Simulation summary

A (010)-oriented surface of Mn2V2O7 (manganese pyrovanadate) in No. 12 (8.5 Å film) was studied in LDA, where its surface formation energy equals 0.91 J m⁻².
A (010)-oriented surface of Mg4 Se1 Te3 in No. 8 (6.8 Å film) was studied in LDA (remark: doubtful: it includes the strain energy of another functional's geometry), where its surface formation energy equals 0.46 J m⁻².
A (100)-oriented surface of Pt1 Si2 Ti1 in No. 31 (8.0 Å film) was studied in PBEsol, where its surface formation energy equals 1.31 J m⁻².
A (100)-oriented surface of Ge2 Ni1 Pd1 in No. 31 (5.3 Å film) was studied in PBE (remark: doubtful: it includes the strain energy of another functional's geometry), where its surface formation energy equals 1.17 J m⁻².